Formula; Symmetry; Case; Theory; Remark; Result
gas-phase reaction Mo2F10 → 2 MoF5; -; -; PBE0-D3(BJ); "not checked against measurements; a ground state's spin is unsure"; "dissociation enthalpy at 298 K 100.1 kJ/mol; reaction entropy at 298 K and 1 bar 208 J/(mol K)"
amorphous gallium-zinc oxide (1:2 Ga:Zn); -; "O vacancy holding one H (charge 0; as H on metal; the missing O was bonded to 1 Ga and 2 Zn; nearest metals Zn at 1.4 Å, Zn at 2.0 Å, Ga at 2.6 Å, Ga at 3.2 Å and Zn at 3.5 Å)"; LAK on r2SCAN geometries; "not checked against measurements; a learned potential made the glass; this form is never the stable one in HSE06"; "standard deviation of the whole ESR pattern from In, Ga and H hyperfine splittings 56.6 mT; standard deviation of the whole ESR pattern from In, Ga and H hyperfine splittings (without the nucleus that adds most) 0.7 mT; participation ratio of the spin (as a share of a cell of about 160 atoms) 0.048"
OH/NH-terminated β-Si3N4(0001) (6.0 and 6.0 nm⁻², respectively); -; ordered monolayer of the silanetriol C11H26O4Si (O-H* + R-Si(OH)3 → O-Si(OH)2R* + H2O, R = 11-hydroxyundecyl); BEEF-vdW on rev-vdW-DF2 geometries; "not checked against measurements; the silanes aren't cross-linked; a small difference, which magnifies errors"; reaction energy per added molecule (on going from 2.00 to 4.00 per nm², negative if favourable) -0.4 eV
O interstitial in amorphous In-Ga-Zn-O (In:Ga:Zn = 3:1:1); -; at a site where it rests at charge 0 as a peroxide ion, with O bonded to Ga at 1.89 Å, In at 2.23 Å, and O bonded to Zn at 2.03 Å, In at 2.24 Å, Fermi level at the conduction band minimum, against ½O2; DD-PBE0; "a learned potential made the glass; not checked against measurements, and a related check on crystals missed; one site in one model"; "formation energy (charge 0) 0.53 eV; formation energy (charge -2) -1.05 eV"
one additional H atom incorporated in an amorphous Cu50Zr50 matrix; -; average over structural realizations, tunnelling omitted; RPBE + harmonic transition-state theory on rescaled r2SCAN geometries and vibrations; "the same calculation in r2SCAN missed its lab check on diffusion barriers; for H in metallic glasses such barriers are mostly above the measured ones; a learned potential made the glass; may be off by several orders of magnitude"; "log10 of the diffusivity in m²/s (25 °C) -15.3; log10 of the diffusivity in m²/s (100 °C) -13.5; log10 of the diffusivity in m²/s (400 °C) -10.3"
amorphous InGaZnO4 with 6.9 OH per nm²; -; "reaction O-H* + Ru(tmm)(CO)3 → O-Ru(CO)3(tmm·H)* (Ru(tmm)(CO)3 = tricarbonyl(trimethylenemethane)ruthenium) at a full inhibitor layer of (dimethylamino)trimethylsilane (bound by SiMe3(NMe2) + H* → SiC3H9* + C2H7N; 3.4 per nm²), 1.16 nm² cell, gas at 10 Pa"; transition-state theory on HSE06-D3(BJ)//r2SCAN+rVV10; "not checked against measurements; a surface atom is drawn up, over an unknown barrier; from a constrained structure, not a true saddle; one patch of a glass that a learned potential made; the slab has a lower form; with estimated vibrations"; "Arrhenius activation energy of the reaction from the adsorbed state (250 °C) 3.59 eV; log10 of the rate constant of the reaction from the adsorbed state in s⁻¹ (250 °C) -21.7; log10 of the reaction probability per collision (250 °C) -35.9"
gas-phase dissociative ionization e⁻ + Ir(OMe) → Ir⁺ + OCH3 + 2 e⁻; -; -; ωB97M-V//ωB97X-D3(BJ); "not checked against measurements; a ground state's spin is unsure"; thermochemical threshold energy at 0 K 11.65 eV
amorphous indium gallium zinc oxide with an atomic ratio of In:Ga:Zn = 1:3:6; -; O atom (bonded to 1 Ga and 3 Zn at 1.88 to 2.17 Å), defect-free, melt-quenched sample 4; HSE06 on r2SCAN geometries; "such values missed their lab check; a learned potential made the glass"; quadrupole coupling C_Q of ¹⁷O 3.54 MHz
Mo(110) (clean surface); -; "C atom (bonded to H and 2 C, and to 3 Mo of the surface; one of 2 alike) of intact adsorbed (benzene)(1,3-cyclohexadiene)ruthenium, surface coverage 0.89 nm⁻²"; r2SCAN+rVV10; partly dissociated, with a bond stretched by over 18%; "bond length C-H 1.12 Å; shortest bond length C-C 1.48 Å; longest bond length C-C 1.51 Å; shortest bond length C-Mo (to the surface) 2.46 Å; longest bond length C-Mo (to the surface) 2.50 Å; height above the adsorbate-free surface's top heavy atom 1.9 Å"
amorphous indium-gallium oxide (1:1 In:Ga); -; O atom (bonded to 1 In and 2 Ga at 1.83 to 2.09 Å), defect-free, melt-quenched sample 3; DFT-r2SCAN; "such values missed their lab check; a learned potential made the glass"; "quadrupole coupling C_Q of ¹⁷O 5.76 MHz; field-gradient asymmetry η 0.26"
an isolated pair of neutral Ru and Lu atoms; -; lowest electronic state found, head-on collision, by centre-of-mass energy; scalar-relativistic ωB97M-V; not checked against measurements; "distance of closest approach (at 1 eV) 1.730 Å; distance of closest approach (at 3 eV) 1.664 Å; distance of closest approach (at 10 eV) 1.531 Å; distance of closest approach (at 30 eV) 1.361 Å; distance of closest approach (at 100 eV) 1.139 Å; distance of closest approach (at 300 eV) 0.928 Å"
diamond cubic Si; Fd-3m; interstitial B, in its lowest form at each charge; DFT-HSE06; -; "lowest principal value of the elastic dipole (positive if it expands the crystal) (charge -1, Fermi level at the valence band top) -6.9 eV; middle principal value of the elastic dipole (positive if it expands the crystal) (charge -1, Fermi level at the valence band top) -6.6 eV; highest principal value of the elastic dipole (positive if it expands the crystal) (charge -1, Fermi level at the valence band top) 15.5 eV"
gas-phase DI process e⁻ + SeH(CF3) → 2e⁻ + SeH⁺ + CF3; -; -; CCSD(T)//ωB97X-D3(BJ); not checked against measurements; thermochemical threshold energy at 0 K 12.46 eV
the gas-phase reaction La(OEt)3 + NH3 → La(NH2)(OEt)2 + EtOH; -; -; transition-state theory on CCSD(T)//PBE0-D3(BJ); "not checked against measurements; the saddle lies below the separated products; the reactants first form a complex; the barrier from the reactants' complex may be much higher"; "log10 of the rate per molecule in s⁻¹ under 100 Pa of the co-reactant (200 °C) -1.2; log10 of the rate per molecule in s⁻¹ under 100 Pa of the co-reactant (300 °C) 0.5; log10 of the rate per molecule in s⁻¹ under 100 Pa of the co-reactant (400 °C) 1.7"
Pbcn-phase HfO2 with Zn substituting 9.38% of the cations, compensated by O vacancies at 4.69% of O sites; -; no applied stress, one SQS realization with cell contents Hf29Zn3O61; r2SCAN+rVV10; -; "effective coordination number of Zn 4.7; mean bond length of Zn 2.040 Å; effective coordination number of Hf 5.6; mean bond length of Hf 2.068 Å; effective coordination number of O 2.9; mean bond length of O 2.068 Å"
amorphous indium gallium zinc oxide with an atomic ratio of In:Ga:Zn = 1:2:1; -; "Zn atom (with a share of the trapped electrons; neighbours O at 1.97, 2.02 and 2.22 Å; nearest metal Ga at 2.44 Å; 2.02 Å from the defect) at an O vacancy holding one H (charge -1; as H on metal; the missing O was bonded to 3 Ga; nearest metals Ga at 1.4 Å, Zn at 2.0 Å, Ga at 2.3 Å, Zn at 3.0 Å and Ga at 3.2 Å)"; r2SCAN ΔSCF; "not checked against measurements; a learned potential made the glass; metals trap two of the electrons, and in HSE06 such forms are almost never as stable as charge +1; without the cell's charged background, about 0.2 eV higher per unit of positive charge"; core-level Zn 2p binding-energy shift (relative to its element's mean in the defect-free film) 0.10 eV